Hf2CrN (space group Immm) / r²SCAN (remark: doubtful: the run may have ended in a false, metastable or unconverged electronic or spin state) / E_form -0.70 eV per atom
orthorhombic Cu2SiSe3 (space group Imm2) / MS1 / electronic DOS in a window of about ±0.2 eV centered on the Fermi energy 0.065 states/eV per atom
tetragonal Y3PtNi2 (space group P4/mmm) / r²SCAN (remark: without LO-TO splitting) / highest-frequency Γ mode without LO–TO splitting 189 cm-1
tetragonal SnGe7C2 (space group I-4m2) / DFT-LDA / C33 157.1 GPa / C44 60.73 GPa / Poisson's ratio (Voigt–Reuss–Hill average) 0.273 / calculated Vickers hardness (empirical relation) 7.369 GPa / vL (polycrystal) 5.122 km/s / transverse elastic wave velocity in the polycrystal 2.861 km/s
SnAs (space group P63/mmc) / PET-OMAD-S (machine-learned potential) / modulus of rigidity (Hill average) 30.28 GPa / E_VRH 78.86 GPa / C11 89.09 GPa / C12 50.06 GPa / C13 47.17 GPa / C33 140.7 GPa
tetragonal Sn3Si7 (space group I-4m2), +3% uniaxial strain along [110], other dimensions held / r²SCAN / average distance from each atom to its closest neighbor 2.496 angstrom / minimum distance from Sn to its nearest neighbors 2.585 angstrom / maximum first-shell bond length around tin 2.761 angstrom
cubic MgYAg2 (space group Fm-3m) / PET-OMAD-S (machine-learned potential) / E_form -0.33 eV per atom
orthorhombic Li5NBr2 (space group Immm), +3.38% shear strain between [010] and [100] / GGA-PBEsol / calculated energy band gap 2.16 eV
hexagonal TiPdPt (space group P63/mmc) / HSE / electronic DOS in a window of about ±0.2 eV centered on the Fermi energy 0.590 states/eV per atom
trigonal Sn2SiS2Se4 (space group P3m1) / PET-OMat-S+D3(BJ) (machine-learned potential) / cell volume per atom 23.2 Å³/atom
tetragonal MgCuCd2Se4 (space group I-42m) / HSE / E_form -0.68 eV per atom
monoclinic SiGe5P8 (space group Cc) / GGA-PBEsol / cell volume per atom 20.8 Å³/atom
CaPd5Si (space group P4/mmm) / r²SCAN / cell volume per atom 16.3 Å³/atom
rhombohedral Sn3TeSe8 (space group R-3m), +0.75% shear strain between [11-20] and [0001] / HISS / calculated smallest direct gap 1.403 eV
orthorhombic Hf3TaPd2Sb6 (space group Fmm2) / r²SCAN / electronic DOS in a window of about ±0.4 eV centered on the Fermi energy 0.487 states/eV per atom / maximum phonon frequency at Γ (simulation cell) 195.2 cm-1 / energy of mixing ΔE_mix (reference states: Ta2PdSb3 and Hf2PdSb3, both in space group P-4m2) 3.262 meV per atom
orthorhombic Ba2Au3Si (space group Pmm2) / HSE (remark: without LO-TO splitting) / highest-frequency Γ mode without LO–TO splitting 313 cm-1